We ran r²SCAN on Ag2Sb2MnSe6 (C2/m) and found that its E_form is -0.3 eV atom⁻¹. We ran HSE on Pd1 Rb2 S1 Se1 (C2/m, monoclinic) (C2/m ordering, 50% unlike pairs) and found that its E_form is -1.0 eV atom⁻¹. When Cd1 Ge2 Mg1 O4 (Pmm2, orthorhombic) is calculated with r²SCAN, the E_form is -1.4 eV atom⁻¹. When Hf1 Nb1 Pt2 S8 (C2/m, monoclinic) is calculated with SevenNet-0 (machine-learned potential) (remark: doubtful: it includes the strain energy of another functional's geometry), the E_form is -0.8 eV atom⁻¹. When Mn5 Ni1 (Pmmm, orthorhombic) is calculated with SevenNet-l3i5 (machine-learned potential), the E_form is 0.1 eV atom⁻¹. We ran LDA on Al1 As2 N2 Sb3 (P3m1, trigonal) (remark: doubtful: it includes the strain energy of another functional's geometry) and found that its E_form is 0.0 eV atom⁻¹. When CO2 phase I is calculated with r²SCAN+rVV10, the E_form is -1.4 eV atom⁻¹. When Ir1 P1 (Pnma, orthorhombic) is calculated with r²SCAN, the E_form is -0.4 eV atom⁻¹. We ran LDA on TiPdGe (P-6m2) and found that its E_form is -0.7 eV atom⁻¹. We ran PET-OMat-S (machine-learned potential) on B6PBi3Sb2 (P3m1) and found that its E_form is 0.6 eV atom⁻¹. We ran PBEsol+D3(BJ) on Zn3STe2 (C222) (remark: doubtful: it includes the strain energy of another functional's geometry) and found that its E_form is -0.3 eV atom⁻¹. We ran AM05 on Al4 N1 P2 Sb1 (Ima2, orthorhombic) (remark: doubtful: it includes the strain energy of another functional's geometry) and found that its E_form is -0.3 eV atom⁻¹. We ran revTPSS on InAl3As2Sb2 (P3m1) (remark: doubtful: it includes the strain energy of another functional's geometry) and found that its E_form is -0.2 eV atom⁻¹. We ran r²SCAN on Mn1 Mo1 Ni6 (P-6m2, hexagonal) and found that its E_form is -0.1 eV atom⁻¹. We ran rev-vdW-DF2 on Al1 Si1 Te3 (C2/m, monoclinic) and found that its E_form is -0.3 eV atom⁻¹. When Na2Cu2CrTe4 (C2/m) is calculated with PET-OMat-S (machine-learned potential), the E_form is -0.4 eV atom⁻¹. When C16H4F6P2O2 (P-1) is calculated with HSE06+D3(BJ), the E_form is -0.4 eV atom⁻¹. When Sr2IrBiO6 (P-1) is calculated with GGA-PBEsol (remark: not the ground state), the E_form is -1.8 eV atom⁻¹. We ran AM05 on As2 Cd1 Mg2 O8 (P-1, triclinic) (remark: doubtful: it includes the strain energy of another functional's geometry) and found that its E_form is -1.6 eV atom⁻¹. When Pb1 S3 Sn1 Zn1 (I4mm, tetragonal) is calculated with r²SCAN+SOC, the E_form is -0.5 eV atom⁻¹. We ran OFR2 on Au1 Nb3 Ta2 (Cmmm, orthorhombic) and found that its E_form is 0.0 eV atom⁻¹. We ran PET-MAD-S 1.6 (machine-learned potential) on Ti7Bi (I4/mmm) and found that its E_form is -0.1 eV atom⁻¹. We ran GGA-PBEsol on MoCoGaC (P-6m2) and found that its E_form is -0.1 eV atom⁻¹. When Fe4 Ni1 Pt3 (Pmmm, orthorhombic) is calculated with r²SCAN, the E_form is -0.3 eV atom⁻¹.